Calculated properties

Task: estimate the HSE06 result for the (110) face of MnFe2Ga (Fm-3m) (t_film = 6.0 Å) (remark: not the ground state).
Answer: theoretical band-gap energy 0.00 eV

Task: estimate the HSEsol+SOC result for a (001)-oriented slab of Ba3Pd3Cu (thickness t ≈ 15 Å (ordered-cell indices), Pt substitution at the outermost Pd sites).
Answer: theoretical band-gap energy 0.00 eV

Q: What does HSEsol give for Sr3InO (Pm-3m)?
A: The theoretical band-gap energy is 0.00 eV.

Task: estimate the r²SCAN result for ordered Mo0.5W0.5TlO4 (Immm).
Answer: theoretical band-gap energy 0.00 eV

Q: What does HSE06 give for the (010) face of Pd6ZnIn5 (C2/m) (t_film = 6.8 Å)?
A: The theoretical band-gap energy is 0.00 eV.

Q: What does r²SCAN+rVV10 give for CaTiO3 (R-3)?
A: The theoretical band-gap energy is 4.15 eV.
Measurements on CaTiO3 (Pnma) find a band gap of 3.4 eV (n-type).

Task: estimate the PBEsol result for Ca2RhIn3 (P63/mmc).
Answer: theoretical band-gap energy 0.00 eV

Task: estimate the r²SCAN result for the (11-20) face of MgLaSc2Pd4 (R-3m) (t_film = 6.8 Å).
Answer: theoretical band-gap energy 0.00 eV